formula  space group  case  theory  remark  result
amorphous phase of Mo₅₄N₃₆O₁₀  -  melt-quenched  PBEsol  not fully relaxed; a learned potential made the glass  mass density ρ 8.20 g/cm3
cassiterite (stannic oxide)  -  N–Sb defect pair (N_O–Sb_Sn), charge +1, spin 1/2, about Cs symmetry, nucleus: N with 1 Sb at 2.07 Å and 2 Sn at 2.14 Å, part of the defect and with the most spin  HSE06  -  local p-channel spin population (PAW-sphere projection) 0.590 electrons
bilayer of HfSSe (S-Hf-Se from the bottom) on HfSSe (Se-Hf-S from the bottom) in AcB CbA stacking  -  sites lettered from the bottom, anions in capitals  HSE06 on r2SCAN+rVV10 geometries  not checked against measurements  absolute Γ-point VBM position (referenced to the vacuum above) -6.354 eV; wavefunction weight on layer 1 from the bottom at the valence band edge Ev 50 %; wavefunction weight on layer 2 from the bottom at the valence band edge Ev 50 %; E_CBM at M w.r.t. the vacuum above the top surface -4.989 eV; CBM weight on layer 1 from the bottom 50 %; CBM weight on layer 2 from the bottom 50 %
ScAl7N8  Cm  Pt on Sc's site, an ordered alloy  DD-RSH-CAM  -  r_min(Pt–N), charge state q = -3 2.06 Å; Pt off-site displacement, q = -3 0.65 Å
a-GaZnO (Ga:Zn = 1:5)  -  O atom (bonded to 1 Ga and 3 Zn; 3.54 Å from the defect) at interstitial H (charge +1; as a hydroxyl; nearest metals Zn at 2.4 Å, Zn at 2.6 Å, Zn at 3.1 Å, Ga at 3.1 Å and Zn at 3.1 Å)  r²SCAN  such values missed their lab check; a learned potential made the glass  C_Q (e²qQ/h) of ¹⁷O 1.82 MHz; quadrupole asymmetry parameter η 0.87
amorphous SiO2 with 4.1 OH per nm²  -  reaction O-SiMe2Cl* + H2O → O-SiMe2(OH)* + HCl (co-reactant's ligand exchange; following O-H* + SiMe2Cl2 → O-SiMe2Cl* + HCl; the grafted Si is bonded to one O of the surface), 1.45 nm² cell  r2SCAN+rVV10  one patch of a glass that a learned potential made  saddle-point distance R(Si···O) of the bond formed in the reaction 2.02 Å; saddle-point distance R(H···O) of the bond formed in the reaction 1.77 Å; saddle-point distance R(H···Cl) of the bond formed in the reaction 2.09 Å; transition-state O-H bond length, shorter of the two bonds broken 0.98 Å; transition-state O-H bond length, longer of the two bonds broken 0.98 Å; saddle-point distance R(Si···Cl) of the bond broken in the reaction 2.26 Å
VSi2  P6222  B trapped at a vacancy of V, B next to 4 Si and 3 V, including the vacancy's formation, B taken from B2H6 with release of H2, removed V referred to the pure element  r2SCAN+rVV10 on rescaled r2SCAN geometries  not checked against measurements  dissolution energy neglecting zero-point vibrations 4.29 eV; solution energy including r2SCAN zero-point energy 3.97 eV
the reaction AlH3(N(CH3)3)* → AlH2(N(CH3)3)* + H* on Al-terminated γ-TiAl(110) precovered with 17.5 Al per nm²  -  1.37 nm² cell  harmonic transition-state theory on rev-vdW-DF2  this method missed its lab check on clean surfaces' barriers; may be too fast, as any rise to the separated fragments isn't counted  log10(kf/s⁻¹) at 200 °C 10.2; log10(kf/s⁻¹) at 300 °C 10.8; log10(kf/s⁻¹) at 400 °C 11.2; log₁₀ of the surface reaction probability per collision from the gas phase at 300 °C 0.0
amorphous In-Ga-Zn oxide (In:Ga:Zn = 1:4:1)  -  random O atom, defect-free  r2SCAN with half a core hole  such values missed their lab check; a learned potential made the glass  O K-edge XAS centroid (528–548 eV, 1 eV broadening, calibrated to the measured ZnO peak, averaged over the 3 O sites bonded to 1 In, 2 Ga and 1 Zn) 538.98 eV; O K-edge XAS centroid (528–548 eV, 1 eV broadening, calibrated to the measured ZnO peak, averaged over the 4 O sites bonded to 1 In, 1 Ga and 1 Zn) 539.00 eV
gallium(III) nitride  -  Mn–vacancy defect pair (Mn_Ga–v_N), charge 0, spin 5/2, about Cs symmetry, nucleus: Ga with 4 N at 1.91 to 1.96 Å, 3.19 Å from the atom with the most spin, mean of 2 alike  PBEsol on HSE06 geometries  -  CQ(⁶⁹Ga) -8.22 MHz; net spin within the atom's Voronoi cell 0.014 electrons
cadmium telluride  -  Zr incorporated on the Cd sublattice, charge +2, atom: Te with 1 Zr at 2.78 Å and 3 Cd at 2.98 Å, 2.8 Å from the defect  PBEsol ΔSCF on r2SCAN geometries  such values missed their lab check, which had only other elements  ΔBE(Te 3d) vs. defect-free bulk 0.69 eV
Cu(100) (clean surface)  -  surface Cu atom (bonded to 8 Cu, and to C and W of the adsorbate; 0.1 Å above the adsorbate-free surface's top heavy atom; one of 4 alike) beside reacted W(CO)6 (split into C5O5W (on Cu) and CO (on Cu)), coverage 0.99 per nm²  r2SCAN on r2SCAN+rVV10 geometries  other products may be lower  ground-state QTAIM charge of Cu 0.04 e; Bader charge on Cu in the core-hole state, including the charge of the hole 0.53 e
(1̄11) face of monoclinic-phase HfO₂ hydroxylated to 2.3 terminal and 2.3 bridging OH nm⁻² with 2.3 coadsorbed H₂O nm⁻²  -  surface O atom (bonded to H and Hf, and to In of the adsorbate; accepting an H bond from O; 0.3 Å below the adsorbate-free surface's top heavy atom) beside the adsorbed product of the step O-H* + InMe3 → O-InMe2* + CH4, coverage 0.76 per nm²  r2SCAN+rVV10  the product may have lower forms  r(O-H) 0.97 Å; r(O-Hf) 2.17 Å; O–In bond length to the adsorbate 2.21 Å; accepted H-bond length (H···acceptor, O donor) 2.03 Å
osmium  P6₃/mmc  Nb in solid solution  PBEsol on r2SCAN geometries  the same calculation in r2SCAN missed its lab check on differences between solutes  activation energy for vacancy-mediated diffusion at equilibrium, referenced to the most stable site 6.53 eV
unpassivated clean InSb(110) surface  -  neutral C atom on Sb's site, 1.80 nm² cell  HSE06-D3(BJ)//r2SCAN+rVV10  r2SCAN+rVV10 missed its lab check; its electronic state is in doubt  ΔE_seg(L6→L1, the top layer), negative for favourable segregation -0.09 eV; subsurface segregation energy from layer 6 to layer 2, negative if favored -0.19 eV; ΔE_seg from layer 6 to layer 3, negative when the atom prefers layer 3 0.08 eV; segregation energy to the 4th atomic layer from the 6th (negative = energetically favored) -0.05 eV
W at the coincidence interface of Cu(111) with cubic (3C) SiC(111) terminated by Si  -  most stable site, one solute atom per 0.72 nm², matched at 13:9 surface cells, rotated by 13.9°, SiC strained by -1.4% and -1.4%  r²SCAN  an idealized interface, with no sites tried inside the SiC  distance from the W solute to the nearest C atom 2.48 Å; distance from the W solute to the nearest Cu atom 2.55 Å; distance from the W solute to the nearest Si atom 2.59 Å; Bader charge of the W solute 0.53 e; Hirshfeld spin moment of the W solute 0.00 μ_B; tungsten solute atomic volume from Voronoi analysis 12.7 Å^3